Simulation summary

When the (101) surface of BaNiAuP in P4/nmm (11.0 Å film) is calculated with HSE06 hybrid DFT, the theoretical band gap E_g is 0.0 eV.

When Te substituting for B in AlB2-type VB2 in P6/mmm (6.25% Te) is calculated with r2SCAN meta-GGA, the average DOS within approximately ±0.4 eV of the Fermi level is 0.548 states/eV per atom.

We ran PET-MAD-S 1.6 (machine-learned potential) on hexagonal WS2O in P6/mmm and found that its elastic stiffness c44 is 36.51 GPa, its frequency of the highest optical mode at Γ in the computed cell is 562.4 1/cm, its Voigt-Reuss-Hill Poisson ratio ν_VRH is 0.243, its speed of sound (longitudinal, polycrystalline) is 6.314 km s⁻¹, its shear sound speed (polycrystalline) is 3.679 km s⁻¹ and its θ_D^el is 431.7 K.

When a neutral zirconium vacancy (V_{Zr}) (site 3 of 3) in trigonal Zr2S3 in P-31c (zirconium-rich, 40 atoms/cell) is calculated with DFT (PBEsol), the formation energy E_f is 3.6 eV.